Formula  Space group  System  Method  Remark  Result  lab value
Al(N(CH3)2)3Cl* decomposition to Al(N(CH3)2)3* + Cl* on the Al termination of RuAl(100)  -  -  optB88-vdW//rev-vdW-DF2  this method puts whole depositions too far uphill  reaction energy E_rxn, non-interacting separate adsorbates 0.12 eV  -
amidinate ligand transfer to the Cu(111) surface (CuO(Me-amd)* → CuO* + Me-amd*)  -  Me-amd: N,N'-dimethylacetamidinate  harmonic transition-state theory on optB88-vdW//rev-vdW-DF2  the same calculation in rev-vdW-DF2 missed its lab check on barriers  log10 of the forward rate constant in s⁻¹ at 200 °C 4.5; log10 of the forward rate constant in s⁻¹ at 300 °C 5.9; log10 of the forward rate constant in s⁻¹ at 400 °C 7.0; log10 kb (s⁻¹ per site, unit coverages) at 300 °C 11.7  -
surface reaction Al(CH3)2Cl* + TiF4* → Al(CH3)2ClF* + TiF3* on the Al-terminated γ-TiAl(110) surface  -  -  optB88-vdW//rev-vdW-DF2  the same calculation in rev-vdW-DF2 missed its lab check; a much lower path may exist  Ea relative to separately adsorbed reactants 1.57 eV  -
InAl7N8  Cm  interstitial B, an ordered alloy, with the pure elements as reservoirs  HSE06  a lower state may be missing; not checked against measurements  formation energy (charge -1, Fermi level at VBM) 9.50 eV  -
AlSb  -  -  HSE06 (partly with r²SCAN force constants) + Boltzmann transport (3- and 4-phonon and isotope scattering)  only informally compared with measurements  lattice thermal conductivity κL at 200 K 113 W/m·K; lattice thermal conductivity κL at 300 K 68.6 W/m·K; lattice thermal conductivity κL at 400 K 47.5 W/m·K; lattice thermal conductivity κL at 600 K 27.8 W/m·K  thermal conductivity 0.56 W/(cm K) (zincblende, 300 K)
gas-phase dissociative electron attachment e⁻ + ZnMe(NiPr2) → Zn(NiPr2) + CH3⁻  -  -  ωB97M-V//ωB97X-D3(BJ)  not checked against measurements  thermochemical threshold Eth(0 K) 3.26 eV  -
t-HfO2 (112) slab in vacuum (P42/nmc, 3 cation layers)  -  clean slab with symmetry constraints, indexed to a 3.6 × 3.6 × 5.2 Å bulk cell  PBEsol on r²SCAN+rVV10 geometries  not checked against measurements; keeps its phase only while its symmetry is held  E_surf (mean of both faces) 1.86 J/m2; energy above the bulk monoclinic (P21/c) polymorph 1541.3 meV per cation; unsigned vacuum potential jump ΔV_vac between opposite faces 0.00 eV  -
amorphous Si3N4 surface with 4.3 NH2 nm⁻² and 4.3 NH nm⁻²  -  MoCl5 adsorbed on a full inhibitor layer of pivalic acid (bound by tBuCOOH + NH2* → C5H9O2* + NH3; 3.4 per nm²), surface cell area 1.16 nm²  transition-state theory on r²SCAN+rVV10  not checked against measurements; one patch of a glass that a learned potential made; the slab has a lower form; with estimated vibrations  log10[k_des,mol (s⁻¹)] at 250 °C 12.8  -
dissociative electron capture by gaseous GeH2(GeH3) to give GeH(GeH3)⁻ and atomic hydrogen  -  -  CCSD(T)//ωB97X-D3(BJ)  not checked against measurements  thermochemical threshold Eth(0 K) 0.90 eV  -
HCOOH(ads) on clean Ir(111)  -  undissociated, 0.98 molecules/nm²  vdW-DF2  the same calculation in r2SCAN+rVV10 missed its lab check  E_slab+ads − E_slab − E_ads,free -0.44 eV  -
the gas-phase protolysis Cu(hfac)(vtms) + HCl → Cu(vtms)Cl + Hhfac  -  Hhfac: hexafluoroacetylacetone (enol), hfac: hexafluoroacetylacetonate, vtms: vinyltrimethylsilane, SiC5H12  ωB97M-V//ωB97X-D3(BJ)  this method missed its lab check on activation energies; the saddle lies below the separated products  singlet TS enthalpy relative to isolated reactants (T = 298 K) 0.8 kJ mol⁻¹  -
amorphous Ga-Zn oxide (Ga:Zn = 5:1)  -  O atom (neighbours Ga at 1.78 Å (which has 4 O), Ga at 1.79 Å (5 O); 2.93 Å from the defect) at an O vacancy (charge 0; the missing O was bonded to 3 Ga; nearest metals Ga at 1.4 Å, Ga at 1.5 Å, Ga at 2.1 Å, Ga at 3.2 Å and Ga at 3.3 Å)  r2SCAN  such values missed their lab check; a learned potential made the glass  nuclear quadrupole coupling constant C_Q of ¹⁷O 5.61 MHz; electric field gradient asymmetry parameter 0.81  -
N on O's site in amorphous In-Ga-Zn oxide (In:Ga:Zn = 4:2:3)  -  at an O site originally bonded to Ga at 1.89 Å, Ga at 1.92 Å, In at 2.29 Å, In at 2.30 Å, Fermi level at the conduction band minimum, against ½N2 and ½O2  HISS  a learned potential made the glass; not checked against measurements, and a related check on crystals missed; one site in one model  E^f (q = +1) 5.74 eV; E^f (q = -1) 3.35 eV  -
Si dangling bond back-bonded to two Si and one O near the Al2O3/Si(001) interface  -  0.6 Å into the Si from interface 2, the lower (001) face of Si against Al2O3, total charge 0, reaction: Si• + H2O → Si-OH + H  RPBE  one path at one site in one model; a route with other bond changes is lower; the released atom ends up bonded, not free; not checked against measurements  energy at the top of the minimum-energy path relative to the unreacted neutral dangling bond and isolated H2O 1.09 eV  -
W  Im-3m  vacancy-mediated migration of Si, W-site substitutional–vacancy pair, vacancy also on the W site  r2SCAN  -  QTAIM (Bader) net atomic charge of Si at the saddle point -0.43 e; μ(Si) at the transition state 0.0 μB; relaxation volume at the saddle point -8.0 Å3; d_min(Si-W) at the TS 2.65 Å  -
wurtzite AlN with 16.7% Y on the cation sublattice, the Y atoms occupying only every other basal plane  -  fully relaxed Al40Y8N48 supercell  r2SCAN  -  longitudinal acoustic velocity along c (open circuit) 9.41 km s⁻¹  -
adsorbate-free Si(100) with buckled Si-Si dimers in a p(2×2) arrangement  -  Sn atom (in C6H18N3Sn; bonded to 3 N) of reacted Sn(NMe2)4 (split into C6H18N3Sn (on Si) and C2H6N (on Si)), adsorbate coverage of 0.85 per nm²  HSE06 ΔSCF on r²SCAN+rVV10 geometries  not checked against measurements; other products may be lower  core-level Sn 3d5/2 binding-energy shift (relative to Sn bonded to 4 N in gaseous Sn(NMe2)4) -0.02 eV  -
O-covered Pt(111) (0.25 ML, fcc sites, 2×2)  -  -  r²SCAN on r²SCAN+rVV10 geometries  -  electron work function 5.87 eV  -
V5Si3  I4/mcm  r2SCAN-optimized geometry  HSE06  -  ρλ along the a axis at constant λ 35.5 ×10⁻¹⁶ Ω m²; c-axis ρ₀λ figure of merit in the constant-mean-free-path approximation 29.3 ×10⁻¹⁶ Ω m²; constant-mean-free-path ρλ (harmonic mean over the three principal axes) 33.1 ×10⁻¹⁶ Ω m²  -
(Y, W)-codoped t-Hf0.5Zr0.5O2 (P42/nmc) with dopants on 12.5% and 6.25% of cation sites, respectively  -  cell and ions relaxed to zero stress, single Hf13Zr13Y4W2O64 SQS cell  PBEsol  the same calculation in r2SCAN+rVV10 missed its lab check; the tetragonal cell is distorted, and is tetragonal only on average  mean strain-clamped static permittivity, electronic plus ionic 40.9; lowest principal static dielectric constant at constant strain 22.5; intermediate principal static dielectric constant (strain-clamped) 43.8; largest eigenvalue of the static dielectric tensor at fixed strain 56.3  -
monoclinic (P21/c) ZrO2 with Y on 12.5% of the cation sites and compensating vacancies on 3.12% of the O sites, with the dopants clustered on neighbouring sites  -  fully relaxed Zr28Y4O62 supercell  r²SCAN+rVV10  -  volumetric mass density 5.651 g/cm3; effective infrared-active mode frequency 342 cm⁻¹  -
gaseous SnCl2(NEt2)  -  name: dichloro(diethylamido)tin  ωB97M-V without VV10//ωB97X-D3(BJ)  not checked against measurements  mean electronic polarisability at zero frequency 19.5 Å3  -
a-InGaZnO (In:Ga:Zn = 5:1:6)  -  Zn atom (bonded to 4 O at 1.92 to 2.03 Å), quenched structure 4, no defects  r²SCAN with semicore states  such values missed their lab check; a learned potential made the glass  ⁶⁷Zn C_Q 16.7 MHz  -
alpha-Al2O3  R-3c  interstitial H, charge 0, spin 1/2, about S6 symmetry, nucleus: O with 4 Al at 1.86 to 1.98 Å and 1 H at 2.03 Å, 2.03 Å from the atom with the most spin, mean of 6 alike  HSE06  this charge is never the stable one  ¹⁷O isotropic hyperfine coupling constant -39.6 MHz; b(¹⁷O) in A∥ = a + 2b -9.42 MHz; e²qQ/h for ¹⁷O 2.25 MHz; asymmetry parameter η 0.52; site spin magnetisation (Voronoi-cell integration) 0.051 electrons; l = 0 projected spin population in the atom's PAW sphere 0.005 electrons  -